DFT results

| Formula | Space group | System | Method | Co magnetic moment [Bohr magnetons] |
|---|---|---|---|---|
| Ru (ruthenium) | P63/mmc, No. 194 | foreign Co atom on the (0001) crystal face, unreconstructed stepped (01-19) surface, terraces averaging 10.5 Å in width between alternating A- and B-type steps, substitutional Co on an edge Ru site of the A-type step (close-packed, square microfacet), 1 Co per 8.1 Å of step length | RPBE on rescaled PBEsol geometries | 1.5 |